First-principles data

Q: What does GGA-PBEsol give for ZrBeP [P4/nmm]?
A: The density is 5.28 g/cm3 and the electronic density of states at the Fermi level N(E_F) is 0.44 per eV per atom.

Task: estimate the r2SCAN+rVV10 result for CsAsO2 [P2_1, no. 4].
Answer: density 4.28 g/cm3, formation energy with respect to competing phases 8 meV per atom and atomization energy per atom 4.05 eV per atom

Q: What does GGA-PBEsol give for CaTa2O6 [Pmc2_1, no. 26]?
A: The density is 7.15 g/cm3.

Q: What does r²SCAN give for CsAu(IO3)4 [C2, no. 5]?
A: The density is 5.39 g/cm3, the formation energy with respect to competing phases is 5 meV per atom and the atomization energy per atom is 2.86 eV per atom.

Task: estimate the r²SCAN result for K2NaBP2 [Immm].
Answer: density 1.74 g/cm3, formation energy with respect to competing phases 40 meV per atom and atomization energy per atom 3.12 eV per atom

Task: estimate the r²SCAN result for Pt5AlP [P4/mmm, no. 123].
Answer: density 16.40 g/cm3, formation energy with respect to competing phases -31 meV per atom, atomization energy per atom 5.72 eV per atom and electronic density of states at the Fermi level N(E_F) 0.12 per eV per atom

Task: estimate the r²SCAN result for Ta3S [P4/nmm, no. 129].
Answer: density 13.49 g/cm3, atomization energy per atom 7.22 eV per atom and electronic density of states at the Fermi level N(E_F) 0.583 per eV per atom

Task: estimate the r2SCAN+rVV10 result for RaCd2As2 [I4/mmm, no. 139].
Answer: density 7.39 g/cm3, formation energy with respect to competing phases 15 meV per atom and atomization energy per atom 2.81 eV per atom

Q: What does r2SCAN+rVV10 give for IrPSe [Pmn21]?
A: The density is 9.88 g/cm3 and the atomization energy per atom is 5.34 eV per atom.
Measurements on IrPSe (pyrite-type derivative) find a density of 10.3 g/cm³ (298 K, ordered, X-ray density).

Q: What does r²SCAN give for Li4Y3Ge4 [Immm]?
A: The density is 4.71 g/cm3, the formation energy with respect to competing phases is -5 meV per atom, the atomization energy per atom is 3.86 eV per atom and the electronic density of states at the Fermi level N(E_F) is 0.21 per eV per atom.

Task: estimate the r²SCAN result for Zr5Pd3H [P6_3/mcm, no. 193].
Answer: density 8.05 g/cm3, atomization energy per atom 5.25 eV per atom and electronic density of states at the Fermi level N(E_F) 1.131 per eV per atom

Q: What does r²SCAN give for AcSi2H [P3m1]?
A: The density is 6.41 g/cm3, the atomization energy per atom is 4.18 eV per atom and the electronic density of states at the Fermi level N(E_F) is 0.354 per eV per atom.

Q: What does r²SCAN give for Ca2ThS3 [C2/m, no. 12]?
A: The density is 4.88 g/cm3, the atomization energy per atom is 5.41 eV per atom and the electronic density of states at the Fermi level N(E_F) is 0.254 per eV per atom.

Q: What does r2SCAN+rVV10 give for Fe2Ga2S5 [P-3m1, no. 164]?
A: The density is 4.02 g/cm3, the formation energy with respect to competing phases is 42 meV per atom and the atomization energy per atom is 4.13 eV per atom.

Q: What does r2SCAN+rVV10 give for Hf3Ni3Ga [Cmcm, no. 63]?
A: The density is 11.87 g/cm3, the formation energy with respect to competing phases is 86 meV per atom, the atomization energy per atom is 5.90 eV per atom and the electronic density of states at the Fermi level N(E_F) is 0.97 per eV per atom.

Q: What does r2SCAN+rVV10 give for Ge2BrF3 [P-3m1, no. 164]?
A: The density is 4.23 g/cm3 and the atomization energy per atom is 3.81 eV per atom.